Task: estimate the r2SCAN+U result for tetragonal K₂CrCl₄F [#123].
Answer: formation energy per atom -2.1 eV atom⁻¹

Task: estimate the GGA-PBE result for tetragonal ErPdPt₂ [#123] (species: O2, start: crystal).
Answer: exothermicity of the O₂ uptake reaction 7.11 eV per molecule and first-step gravimetric O₂ capacity 1.2 %

Task: estimate the r²SCAN result for tetragonal Ba₂Mn₂SnP₄ [#115].
Answer: net magnetization 0.0 Bohr magnetons per atom

Task: estimate the GGA-PBEsol result for LiGdBi [Pnma].
Answer: ΔE(f → empty bands) in the Hubbard-I limit 8.1 eV

Q: What does HSE give for hexagonal RbBa₂CuC₆ [#187]?
A: The average volume per atom is 30 Å^3/atom.

Q: What does GGA-PBE give for cubic YAlF₆ [#225] (no spin)?
A: The formation energy per atom is -3.8 eV atom⁻¹.

Q: What does r2SCAN+rVV10 give for rhombohedral Ba₂SrSnSe₄ [#166]?
A: The calculated direct gap E_g^dir is 1.81 eV.

Task: estimate the r²SCAN result for tetragonal ZnFeGaSe₄ [#82].
Answer: ρ_calc 4.96 g/cm³ and cohesive energy 3.32 eV atom⁻¹